corundum (aluminum oxide), La–C complex (La(Al)–C(O)), charge -1, spin 1/2, about C1 symmetry, nucleus: Al with 5 O at 1.89 to 2.04 Å and 1 C at 1.96 Å, 1.96 Å from the atom with the most spin | HSE | e²qQ/h of ²⁷Al -13.9 MHz | asymmetry parameter η 0.07 | net unpaired spin inside the atomic Voronoi polyhedron 0.006 electrons | s-projected spin magnetization within the atom's PAW sphere -0.003 electrons | Np↑ − Np↓ in the atom's PAW sphere -0.001 electrons | integrated d spin density inside the atomic PAW sphere 0.003 electrons
aluminum nitride (AlN), Y–Sc complex (Y(Al)–Sc(Al)), charge -1, spin 1/2, about C1 symmetry, nucleus: Al with 4 N at 1.85 to 1.90 Å, 3.16 Å from the atom with the most spin | r2SCAN on HSE06 geometries | e²qQ/h of ²⁷Al -2.82 MHz | net unpaired spin inside the atomic Voronoi polyhedron 0.006 electrons